Calculated properties

[r²SCAN] tetragonal GaZrSc [I4mm]: E_f = -0.42 eV atom⁻¹
[r²SCAN] monoclinic Mn2Na3SbS6 [C2/m]: E_f = -0.99 eV atom⁻¹
[r²SCAN] SrPd4O8 [R-3m]: E_f = -0.88 eV atom⁻¹
[r2SCAN+U] Cs2CuHgF6 [I4/mmm]: E_f = -2.31 eV atom⁻¹
[r2SCAN+rVV10] monoclinic PbRb2Sb2 [C2/m]: E_f = -0.44 eV atom⁻¹
[r²SCAN] orthorhombic Al2ZnPd8 [Immm]: E_f = -0.56 eV atom⁻¹
[r2SCAN+U] orthorhombic Cr2O5 [P212121]: E_f = -1.73 eV atom⁻¹
[r²SCAN] monoclinic Ce2P3N7 [C2/c]: E_f = -1.23 eV atom⁻¹
[r²SCAN] tetragonal Ni6YSi6 [P-4b2]: E_f = -0.66 eV atom⁻¹
[r²SCAN] cubic Mo2WNb [F-43m]: E_f = -0.07 eV atom⁻¹
[r2SCAN+rVV10] monoclinic IrLa4Te2S [P2/m]: E_f = -1.72 eV atom⁻¹
[r2SCAN+U] NiIn2SnO6 [R3]: E_f = -1.77 eV atom⁻¹
[r²SCAN] cubic Laves phase Ni2Ce: E_f = -0.31 eV atom⁻¹
[r²SCAN] rhombohedral TiSc3K3S8 [R-3m]: E_f = -1.93 eV atom⁻¹
[r²SCAN] tetragonal ZnAu3Sb2 [I4/mmm]: E_f = -0.01 eV atom⁻¹
[r2SCAN+rVV10] monoclinic GaAg2Cl6 [C2/c]: E_f = -0.98 eV atom⁻¹
[r²SCAN] monoclinic Sn4Au3Pd [P2/c]: E_f = -0.15 eV atom⁻¹
[r2SCAN+U] monoclinic UCeSr2O6 [P21/c]: E_f = -3.55 eV atom⁻¹
[r²SCAN] tetragonal Ga2InLa2 [P4/mbm]: E_f = -0.71 eV atom⁻¹
[r²SCAN] monoclinic Zr6C5N [C2/m]: E_f = -1.20 eV atom⁻¹
[r²SCAN] SrPd2Au10 [Fmmm]: E_f = -0.25 eV atom⁻¹
[r2SCAN+rVV10] rhombohedral UAc3K3S8 [R-3m]: E_f = -2.09 eV atom⁻¹
[r2SCAN+U] monoclinic Co3Hg2CeF12 [C2/m]: E_f = -2.44 eV atom⁻¹
[r²SCAN] monoclinic Au6PtMg2 [C2/m]: E_f = -0.38 eV atom⁻¹
[r²SCAN] cubic Cu4PtY [F-43m]: E_f = -0.41 eV atom⁻¹
[r²SCAN] orthorhombic BiRhCa [Pnma]: E_f = -0.65 eV atom⁻¹
[r²SCAN] tetragonal Am2BaK2O7 [I4/mmm]: E_f = -2.55 eV atom⁻¹
[r²SCAN] orthorhombic Cu10CaSr [Pmmm]: E_f = -0.08 eV atom⁻¹
[r²SCAN] cubic Ta8CN7 [Fm-3m]: E_f = -0.95 eV atom⁻¹
[r²SCAN] orthorhombic HfMnCuS4 [Imma]: E_f = -1.18 eV atom⁻¹
[r²SCAN] hexagonal Ga9Ir2Sr [P6/mmm]: E_f = -0.43 eV atom⁻¹
[r2SCAN+rVV10] monoclinic C13H14CdCl2N2 [P2/c]: E_f = -0.20 eV atom⁻¹